At the r²SCAN+rVV10 level, monoclinic HfS$_3$ in P2$_1$/m (temperature: 300) shows a highest principal lattice thermal conductivity (LTC) at 300 K from an r2SCAN phonon BTE calculation of 24.74 W/m·K, a direction-averaged phonon thermal conductivity of the isotopically pure crystal at 300 K from the Boltzmann transport equation with r2SCAN of 12.68 W/m·K, a fractional four-phonon contribution to the inverse lifetime of heat-carrying phonons at 300 K from Boltzmann transport theory at the r2SCAN level of 9.0 %, a MFP below which phonons contribute 50% of κ$_{lat}$ at 300 K (r²SCAN, BTE) of 94.1 nm, a κ$_L$ along a at 300 K (BTE, r2SCAN) of 11.37 W/m·K and a BTE-calculated b-direction phonon thermal conductivity κ$_{ph}$ at 300 K in r2SCAN of 24.74 W/m·K.
According to r2SCAN meta-GGA, cubic AcAlO$_3$ in Pm-3m (temperature: 300) has a highest principal lattice thermal conductivity (LTC) at 300 K from an r2SCAN phonon BTE calculation of 15.78 W/m·K, a direction-averaged phonon thermal conductivity of the isotopically pure crystal at 300 K from the Boltzmann transport equation with r2SCAN of 15.79 W/m·K, a fractional four-phonon contribution to the inverse lifetime of heat-carrying phonons at 300 K from Boltzmann transport theory at the r2SCAN level of 5.0 %, a MFP below which phonons contribute 50% of κ$_{lat}$ at 300 K (r²SCAN, BTE) of 24.8 nm, a κ$_L$ along a at 300 K (BTE, r2SCAN) of 15.78 W/m·K and a BTE-calculated b-direction phonon thermal conductivity κ$_{ph}$ at 300 K in r2SCAN of 15.78 W/m·K.
At the r²SCAN+rVV10 level, Cd8SbAsP2I4 in P1 (temperature: 300) shows a highest principal lattice thermal conductivity (LTC) at 300 K from an r2SCAN phonon BTE calculation of 0.44 W/m·K, a direction-averaged phonon thermal conductivity of the isotopically pure crystal at 300 K from the Boltzmann transport equation with r2SCAN of 0.40 W/m·K, a fractional four-phonon contribution to the inverse lifetime of heat-carrying phonons at 300 K from Boltzmann transport theory at the r2SCAN level of 32.0 %, a MFP below which phonons contribute 50% of κ$_{lat}$ at 300 K (r²SCAN, BTE) of 12.3 nm, a κ$_L$ along a at 300 K (BTE, r2SCAN) of 0.43 W/m·K and a BTE-calculated b-direction phonon thermal conductivity κ$_{ph}$ at 300 K in r2SCAN of 0.34 W/m·K.
According to r2SCAN meta-GGA, rhombohedral SrOs$_3$PtSb$_{12}$ in R-3 (temperature: 300) has a highest principal lattice thermal conductivity (LTC) at 300 K from an r2SCAN phonon BTE calculation of 5.71 W/m·K, a direction-averaged phonon thermal conductivity of the isotopically pure crystal at 300 K from the Boltzmann transport equation with r2SCAN of 5.26 W/m·K, a Γ$_{4ph}$/Γ$_{total}$ of heat-carrying phonons (r2SCAN, 300 K) of 12 %, a MFP below which phonons contribute 50% of κ$_{lat}$ at 300 K (r²SCAN, BTE) of 81.6 nm, a κ$_L$ along a at 300 K (BTE, r2SCAN) of 4.99 W/m·K and a BTE-calculated b-direction phonon thermal conductivity κ$_{ph}$ at 300 K in r2SCAN of 4.99 W/m·K.